We ran vdW-DF2 on a Cu substitutional on Pd (next to 8 Pd and 4 Sc) in tetragonal ScHfPd$_{6}$ [P4/mmm] (substituted fraction x = 1/24) (remark: doubtful: it includes the strain energy of another functional's geometry) and found that its substitutional energy is 0.57 eV.
When a Ta substitutional on Sc in tetragonal ScAg$_{2}$Sb [P4/mmm] (substituted fraction x = 1/8) is calculated with MACE-MPA-0 (machine-learned potential), the substitutional energy is 2.53 eV.
When a W substitutional on Ta in orthorhombic TaNbCo$_{3}$Cu [Amm2] (substituted fraction x = 1/6) is calculated with r²SCAN+SOC (remark: doubtful: it includes the strain energy of another functional's geometry), the substitutional energy is 0.69 eV.
We ran HSE06 on Ga substituting for In in BaAu2InBi [I-4m2] (1 in 5) and found that its substitutional energy is 0.21 eV.
When a Sn substitutional on Sb (9-fold site) in hexagonal BaPd$_{6}$Sb$_{4}$ [P$\bar{6}$m2] (substituted fraction x = 1/12) is calculated with PBEsol, the substitutional energy is -0.22 eV.
We ran PET-OMat-S (machine-learned potential) on a Hg substitutional on Al (site 2 of 3) in monoclinic GaAlP$_{2}$ [C2] (substituted fraction x = 1/9) and found that its substitutional energy is 2.16 eV.
We ran SCAN on a Te substitutional on I in tetragonal SrAcO$_{2}$I [I4mm] (substituted fraction x = 1/5) (remark: doubtful: it includes the strain energy of another functional's geometry) and found that its substitutional energy is 2.38 eV.
When an Au substitutional on Pd (8-fold site) in hexagonal BaPd$_{5}$ [P6/mmm] (substituted fraction x = 1/30) is calculated with GAM (remark: doubtful: it includes the strain energy of another functional's geometry), the substitutional energy is -0.38 eV.
We ran HSE06 on Te substituting for P in BaIr8P4 [P-1] (1 in 8) and found that its substitutional energy is 2.42 eV.
We ran r²SCAN+rVV10 on an In-for-Sn substitution in trigonal HfSnTe4 [P3m1, No. 156] (1 of 4 replaced) (remark: doubtful: it includes the strain energy of another functional's geometry) and found that its substitutional energy is -0.16 eV.
When a Sc substitutional on Hf (site 2 of 3) in trigonal Hf$_{3}$TaAl$_{2}$C$_{2}$ [P3m1] (substituted fraction x = 1/12) is calculated with HSE06, the substitutional energy is 0.49 eV.
We ran HSE06 on a Na substitutional on Ca in rhombohedral Ca$_{2}$RuZn$_{3}$ [R$\bar{3}$m] (substituted fraction x = 1/8) and found that its substitutional energy is 0.52 eV.
We ran SevenNet-l3i5 (machine-learned potential) on Cl substituting for S in TiSn3S4Te4 [C2/m] (1 in 12) and found that its substitutional energy is -1.26 eV.
We ran PBEsol on a Pb substitutional on Ge (site 1 of 2) in cubic Fe$_{2}$AlGe [Pm$\bar{3}$m] (substituted fraction x = 1/8) and found that its substitutional energy is 3.49 eV.
We ran r²SCAN on a Zr substitutional on Sc in tetragonal Sc$_{2}$PdAu [P4/mmm] (substituted fraction x = 1/16) and found that its substitutional energy is 0.76 eV.
We ran r²SCAN on Pb substituting for Ga in ZrNi4Ga [F-43m] (1 in 4) and found that its substitutional energy is 1.35 eV.
We ran optB88-vdW on a Pb substitutional on Sn (next to 10 Nb and 2 Ta) in orthorhombic Ta$_{2}$Nb$_{10}$Sn$_{3}$As [Pmmm] (substituted fraction x = 1/6) (remark: doubtful: it includes the strain energy of another functional's geometry) and found that its substitutional energy is 1.05 eV.
When an In substitutional on Ge (site 2 of 2) in monoclinic Ge$_{2}$Si$_{3}$C$_{3}$ [Pm] (substituted fraction x = 1/8) is calculated with PBEsol, the substitutional energy is 0.07 eV.
We ran vdW-DF-cx on V substituting for Nb (site 1 of 4) in Nb6WIr [Amm2] (1 in 24) (remark: doubtful: it includes the strain energy of another functional's geometry) and found that its substitutional energy is 0.17 eV.
We ran PBEsol on an Al substitutional on Mg in tetragonal SrMg$_{2}$Rh$_{2}$ [I4/mmm] (substituted fraction x = 1/10) and found that its substitutional energy is -1.29 eV.
We ran r²SCAN+rVV10 on an As substitutional on S in rhombohedral Sc$_{2}$GeS [R$\bar{3}$m] (substituted fraction x = 1/7) (remark: doubtful: it includes the strain energy of another functional's geometry) and found that its substitutional energy is 1.59 eV.
When a Pb substitutional on Ti in monoclinic TiAu$_{4}$ [C2/m] (substituted fraction x = 1/6) is calculated with MACE-MPA-0 (machine-learned potential), the substitutional energy is 1.83 eV.
We ran PBEsol on an Al substitutional on Ga (site 2 of 5) in tetragonal Y$_{2}$PdGa$_{7}$ [P$\bar{4}$m2] (substituted fraction x = 1/28) and found that its substitutional energy is 0.01 eV.
When a Cl substitutional on C (4-fold site) in rhombohedral Al$_{8}$C$_{3}$N$_{4}$ [R$\bar{3}$m] (substituted fraction x = 1/12) is calculated with PET-OMat-S (machine-learned potential), the substitutional energy is -0.14 eV.
We ran PBEsol on a La substitutional on Ba in monoclinic BaIrCu [C2/m] (substituted fraction x = 1/12) and found that its substitutional energy is -0.70 eV.
When a S substitutional on Se in cubic MnNi$_{3}$Se$_{4}$ [P$\bar{4}$3m] (substituted fraction x = 1/16) is calculated with GAM, the substitutional energy is -0.32 eV.
We ran HSE06 on a W substitutional on Sc in trigonal Sc$_{3}$RuGa$_{3}$Ge$_{2}$ [P31m] (substituted fraction x = 1/9) and found that its substitutional energy is 3.77 eV.
When an Al substitutional on Si in tetragonal Pt$_{5}$AgSi [P4/mmm] (substituted fraction x = 1/4) is calculated with HSE06 (remark: doubtful: it includes the strain energy of another functional's geometry), the substitutional energy is 0.35 eV.
When a Ti substitutional on Nb in hexagonal Nb$_{2}$PdAl$_{3}$ [P6$_{3}$/mmc] (substituted fraction x = 1/12) is calculated with HSE06 (remark: doubtful: it includes the strain energy of another functional's geometry), the substitutional energy is 0.29 eV.
We ran vdW-DF2 on a Te substitutional on Sb in monoclinic Ga$_{5}$As$_{3}$Sb$_{2}$ [Cm] (substituted fraction x = 1/6) (remark: doubtful: it includes the strain energy of another functional's geometry) and found that its substitutional energy is -0.18 eV.
When a Br substitutional on S in tetragonal UOS [P4/nmm] (substituted fraction x = 1/8) is calculated with HSE06 (remark: doubtful: it includes the strain energy of another functional's geometry), the substitutional energy is 0.57 eV.
When a Cu substitutional on Al (site 2 of 2) in monoclinic SrAl$_{4}$O$_{7}$ [C2/c] (substituted fraction x = 1/16) is calculated with PBEsol, the substitutional energy is 7.96 eV.